DFT results

Task: estimate the DFT-PBEsol result for trigonal Pd$_{3}$SeS$_{5}$ in P3m1.
Answer: calculated band gap 0.00 eV

Q: What does DFT (LDA) give for CsRbCaF4 in I4mm?
A: The calculated band gap is 6.17 eV.

Q: What does DFT (LDA) give for Zn2SeTe in P3m1?
A: The volume is 24.6 Å³ per atom.

Task: estimate the r2SCAN+rVV10 result for Sn6SiO8 in F-43m.
Answer: electron effective mass 0.46 electron masses

Task: estimate the DFT-r2SCAN result for rhombohedral BaLaTe$_{2}$ in R$\bar{3}$m.
Answer: density of states within about 0.2 eV of the Fermi level 0.515 states/eV per atom, mean Fermi velocity 5.177 10⁵ m/s, Drude plasma energy (mean over directions) 3.507 eV, Drude plasma energy (in the basal plane) 3.564 eV, Drude plasma energy (along c) 3.391 eV and resistivity times mean free path, ρλ (mean over directions) 23.73 10⁻¹⁶ Ω m²

Task: estimate the SevenNet-l3i5 (machine-learned potential) result for trigonal Sc$_{2}$InAlN$_{4}$ in P3m1.
Answer: lowest optical phonon at the zone centre (negative if imaginary) 77.26 cm⁻¹

Q: What does HSEsol give for Ta3Cr2 in I4/mmm (on the lattice of Ta3Mo2)?
A: The lowest optical phonon at the zone centre (negative if imaginary) is -53.04 cm⁻¹.

Task: estimate the DFT-HSE06 result for rocksalt BaO.
Answer: calculated band gap 3.28 eV
In the lab, it shows a band gap of 4.0 eV (rocksalt).

Task: estimate the MACE-MPA-0 (machine-learned potential) result for tetragonal Pr$_{2}$Sn$_{2}$O$_{5}$S$_{2}$ in I4/mmm.
Answer: elastic constant C44 38.68 GPa, Poisson's ratio (Hill average) 0.307, longitudinal speed of sound in a polycrystal 5.705 km/s, transverse speed of sound in a polycrystal 3.009 km/s and elastic Debye temperature 383.9 K

Q: What does DFT-PBEsol give for rhombohedral Ta$_{2}$W$_{4}$Nb in R$\bar{3}$m?
A: The density of states within about 0.2 eV of the Fermi level is 0.533 states/eV per atom, the shear modulus (Hill average) is 101.0 GPa, the Young's modulus (Hill average) is 269.2 GPa, the elastic constant C11 is 395.1 GPa, the elastic constant C12 is 202.0 GPa and the elastic constant C13 is 207.7 GPa.

Q: What does DFT-r2SCAN give for tetragonal MgTl$_{2}$SiTe$_{4}$ in I$\bar{4}$2m (+3% [100] uniaxial strain)?
A: The energy relative to the unstrained cell is 2.117 meV/atom and the uniaxial stress, positive in tension is 0.679 GPa.

Task: estimate the DFT-PBEsol result for orthorhombic TiSiO$_{4}$ in Cmmm (at 10 GPa).
Answer: volume 8.8 Å³ per atom